According to RPBE ΔSCF on r2SCAN+rVV10 geometries, an F atom (bonded to Ta of the surface; one of 2 alike) of reacted CF2 (split into C (on N and Ta) and 2 × F (on Ta)) on clean c-TaN(100) with a distorted structure (adsorption density 0.65 nm⁻²) (remark: its lab check passed, but had no case like this; the thin slab distorts; the surface is metastable, as it has a lower form; the slab is probably too thin, so it may be 0.4 eV off; other products may be lower) has a core-level F 1s binding energy (from the Fermi level, calibrated to one measured line) of 684.23 eV.
According to PBEsol ΔSCF on r2SCAN+rVV10 geometries, an F atom (bonded to 3 Mo of the surface; one of 4 alike) of reacted SF4 (split into S (on Mo) and 4 × F (on Mo)) on pristine Mo(110) (adsorption density 0.89 nm⁻²) (remark: its lab check passed, but had no case like this; other products may be lower) has a core-level F 1s binding energy (from the Fermi level, calibrated to one measured line) of 684.77 eV.
At the PBEsol ΔSCF on r2SCAN+rVV10 geometries level, an F atom (in C5HF6O2; bonded to C, and to Y of the surface) of reacted hexafluoroacetylacetone (enol) (split into C5HF6O2 (on Y) and H (on O)) on surface-fluorinated bixbyite Y2O3(111) (3.1 F_br/nm²) (adsorption density 0.52 nm⁻²) (remark: its lab check passed, but had no case like this; other products may be lower) shows a core-level F 1s binding energy (from the vacuum level of the adsorbate-free surface, calibrated to one measured line) of 693.20 eV.
According to r2SCAN ΔSCF on r2SCAN+rVV10 geometries, an F atom (bonded to 3 Co of the surface; one of 2 alike) of reacted SF4 (split into F2S (on Co) and 2 × F (on Co)) on pristine Co(0001) (adsorption density 1.19 nm⁻²) (remark: its lab check passed, but had no case like this; other products may be lower) has a core-level F 1s binding energy (from the Fermi level, calibrated to one measured line) of 683.76 eV.
At the HSE06 ΔSCF on r2SCAN+rVV10 geometries level, an F atom (bonded to Zr of the surface) of intact adsorbed ClF3 on hydroxylated (-111) surface of monoclinic ZrO2 with 4.5 bridging OH groups per nm² (adsorption density 0.75 nm⁻²) (remark: its lab check passed, but had no case like this; at best metastable, as a reacted form is lower) shows a core-level F 1s binding energy (from the vacuum level of the adsorbate-free surface, calibrated to one measured line) of 688.68 eV.
According to r2SCAN ΔSCF on r2SCAN+rVV10 geometries, an F atom (bonded to 2 Hf of the surface) of reacted F2 (split into 2 × F (on Hf)) on amorphous HfO2 with 6.7 F per nm² (coverage 0.84 per nm²) (remark: its lab check passed, but had no case like this; one small patch, and a learned potential made the glass; the surface is metastable, as it has a lower form; other products may be lower) has a core-level F 1s binding energy (from the vacuum level of the adsorbate-free surface, calibrated to one measured line) of 690.11 eV.
According to r2SCAN ΔSCF on r2SCAN+rVV10 geometries, an F atom (in C2F3O2; bonded to C; one of 3 alike) of the adsorbed product of the step OH* + CF3COOH → O2CCF3* + H2O on hydroxylated β-Ga2O3(010), with 5.8 terminal OH and 5.8 bridging OH per nm² (coverage 0.73 per nm²) (remark: its lab check passed, but had no case like this; the product may have lower forms) has a core-level F 1s binding energy (from the vacuum level of the adsorbate-free surface, calibrated to one measured line) of 693.35 eV.
According to PBEsol ΔSCF on r2SCAN+rVV10 geometries, a surface F atom (bonded to 2 Al; 0.3 Å below the adsorbate-free surface's top heavy atom; one of 2 alike) beside reacted CF2 (split into C (on Al and N) and 2 × F (on Al)) on AlN(0001), with three F for every four top Al atoms (coverage 1.00 per nm²) (remark: its lab check passed, but had no case like this; the slab has an unscreened polarization field; the slab's own field lowers the top's lines by roughly 0.55 eV against the substrate's; other products may be lower) has a core-level F 1s binding energy (from the vacuum level of the adsorbate-free surface, calibrated to one measured line) of 692.74 eV.